DFT results

Compound & Symmetry & Case & Functional & Remark & Result \\
\hline
barium aluminum titanium oxide BaAl2Ti2O8 & P-3, no. 147 & neutral Ti vacancy defect, 26-atom simulation cell & mTASK & - & total spin magnetic moment of the cell 4 Bohr magnetons; maximum atom-resolved spin moment 0.850 Bohr magnetons \\
rubidium lead oxide Rb2PbO3 & Pnma, no. 62 & Ga incorporated on the Pb sublattice, 1 in every 4 substituted & AM05 & - & total spin magnetic moment of the cell 1.003 Bohr magnetons; maximum atom-resolved spin moment 0.467 Bohr magnetons \\
germanium disulphide & Fdd2, no. 43 & Bi incorporated on the S sublattice (site 2 of 3), 1 in every 24 substituted & EV93 & - & total spin magnetic moment of the cell 1.009 Bohr magnetons; maximum atom-resolved spin moment 0.399 Bohr magnetons \\
YSc6InN8 & C2/m & C substituting for N (next to 4 Sc and 2 Y), 1 in 16 & DFT (PBEsol) & doubtful & total spin magnetic moment of the cell 0.303 Bohr magnetons; maximum atom-resolved spin moment 0.142 Bohr magnetons \\
BaSrCu2S2F2 & P4mm, no. 99 & neutral Cu vacancy defect, 32-atom simulation cell & WC & doubtful & total spin magnetic moment of the cell 0.001 Bohr magnetons; maximum atom-resolved spin moment 0.000 Bohr magnetons \\
L12 CrPt3 & Pm-3m, no. 221 & Bi incorporated on the Cr sublattice, 1 in every 8 substituted & DFT (PBEsol) & doubtful & total spin magnetic moment of the cell 19.54 Bohr magnetons \\
Zr2Sn3S5Se5 & P3m1, no. 156 & Br incorporated on the S sublattice (site 3 of 5), 1 in every 15 substituted & r2SCAN+D3(BJ)-ATM & doubtful: the moment doesn't fit the electron count, so bands are partly filled on this k-mesh & total spin magnetic moment of the cell 0.622 Bohr magnetons; maximum atom-resolved spin moment 0.115 Bohr magnetons \\
sodium manganese tin selenide Na2MnSnSe4 & P-4, no. 81 & neutral Cu at an interstitial site, 32-atom simulation cell & DFT-LDA & doubtful & total spin magnetic moment of the cell 0.327 Bohr magnetons; maximum atom-resolved spin moment 4.591 Bohr magnetons \\
lithium iron tin oxide LiFeSn2O6 & C2/c, no. 15 & Cd incorporated on the Fe sublattice, 1 in every 4 substituted & r2SCAN+rVV10 & not the ground state & total spin magnetic moment of the cell 14 Bohr magnetons; maximum atom-resolved spin moment 3.945 Bohr magnetons \\
francium platinum hydride Fr2PtH4 & I4/mmm, no. 139 & neutral Fr vacancy defect, 28-atom simulation cell & DFT (PBEsol) & - & total spin magnetic moment of the cell 0.996 Bohr magnetons; maximum atom-resolved spin moment 0.082 Bohr magnetons \\
RbGeVCl6 & P312, no. 149 & neutral He at an interstitial site, 27-atom simulation cell & DFT-LDA & - & total spin magnetic moment of the cell 6 Bohr magnetons; maximum atom-resolved spin moment 1.875 Bohr magnetons \\
LiOsCl6 & C2/m & neutral Cl-on-Li antisite, 32-atom cell & vdW-DF2 & - & total spin magnetic moment of the cell 0.002 Bohr magnetons; maximum atom-resolved spin moment 1.827 Bohr magnetons \\
francium scandium indium bromide Fr2ScInBr6 & Fm-3m, no. 225 & Pb incorporated on the In sublattice, 1 in every 4 substituted & DFT (PBEsol) & - & total spin magnetic moment of the cell 1.001 Bohr magnetons; maximum atom-resolved spin moment 0.157 Bohr magnetons \\
Rb2LaNb2O7Cl & P4/mmm, no. 123 & N incorporated on the O sublattice (6-fold site), 14.3% N substitution & DFT (PBEsol) & - & total spin magnetic moment of the cell 1 Bohr magnetons \\
GaPO2S2 & P1, no. 1 & I incorporated on the S sublattice (site 1 of 2), 1 in every 12 substituted & optB86b-vdW & - & total spin magnetic moment of the cell 1 Bohr magnetons; maximum atom-resolved spin moment 0.206 Bohr magnetons \\
RbFeS2O8 & P-3 & N substituting for O (4-fold site), 1 in 24 & OFR2 & not the ground state & total spin magnetic moment of the cell 16 Bohr magnetons; maximum atom-resolved spin moment 4.038 Bohr magnetons \\